Computed values

HfTi2C3 (Immm); DFT-r2SCAN; phonon-limited resistivity at 300 K along the most conductive direction (r2SCAN): 14.87 μΩ cm; resistivity ratio of the least conductive to the most conductive direction at the r2SCAN level: 1.06; electrical resistivity due to phonon scattering at 77 K, calculated with Ziman's formula and the r2SCAN functional: 0.73 μΩ cm; r2SCAN phonon-limited TCR at 300 K: 0.515 % per K; τ_Drude (300 K, r2SCAN): 23.6 fs; ħω_p (r²SCAN): 3.68 eV